otherwise H-passivated Si(001)-(2×1) surface, band of the antisymmetric deformation of GeH3 bonded to Ge (2 modes per cell) at the reacting site after the step GeH4(g) → GeH3* + H* (at the two atoms of one dimer (bare Si and bare Ge)), 2.4 nm² cell / GGA-PBEsol (remark: not checked against measurements; the product may have lower forms) / infrared intensity (per cell, field normal to the surface) 2.8 km/mol
a-SiO$_2$ surface at a coverage of 4.1 OH/nm², band of the antisymmetric deformation of CH3 bonded to C (mixed with the scissor of CH2 bonded to C and N; 4 modes per cell) at the reacting site after the step O-H* + O-Hf(NEtMe)3* → (O)2Hf(NEtMe)2* + HNEtMe (earlier: Hf(NEtMe)4 binds at O-H and loses NEtMe as HNEtMe), 1.5 nm² cell / r2SCAN+rVV10 (remark: not checked against measurements; one small patch, and a learned potential made the glass; the product may have lower forms) / infrared intensity (per cell, field normal to the surface) 4.7 km/mol